Simulation summary

1. sodium molybdenum rhenium oxide (NaMoReO6) in F-43m: DFT (PBE) bulk modulus 215 GPa
2. CuFeI3 in C2221: r2SCAN+rVV10 bulk modulus 21 GPa
3. EuRhCu4 intermetallic in P-6m2: r2SCAN meta-GGA bulk modulus 119 GPa
4. Mg2Ir5Pt5Zn8 intermetallic in P4/mmm: r2SCAN meta-GGA bulk modulus 196 GPa
5. rubidium plutonium chloride (Rb2PuCl5) in Pnma: r2SCAN+rVV10 bulk modulus 22 GPa
6. lutetium yttrium boride (Lu2YB6) in P6/mmm: r2SCAN meta-GGA bulk modulus 177 GPa
7. ThCl2F2 in C2/m: r2SCAN+rVV10 bulk modulus 31 GPa
8. Sr2TaO6B in P2_1: r2SCAN meta-GGA bulk modulus 107 GPa
9. Pd3Cu4Be8 intermetallic in I4/mmm: r2SCAN meta-GGA bulk modulus 162 GPa
10. uranium arsenide (UAs2) in P4/nmm: r2SCAN meta-GGA bulk modulus 86 GPa; vs measured: bulk modulus = 101 GPa
11. chromium nickel boride (CrNi3B4) in Cmc2_1: r2SCAN meta-GGA bulk modulus 258 GPa
12. calcium cadmium antimonide (Ca2CdSb2) in Cmc2_1: r2SCAN+rVV10 bulk modulus 38 GPa
13. A15 IrV3: DFT (PBE) bulk modulus 239 GPa
14. ZrOSe in R-3m: r2SCAN+rVV10 bulk modulus 52 GPa
15. Pd4Sn7Bi in P-43m: r2SCAN meta-GGA bulk modulus 88 GPa
16. sodium copper selenide (NaCuSe) in P4/nmm: r2SCAN+rVV10 bulk modulus 49 GPa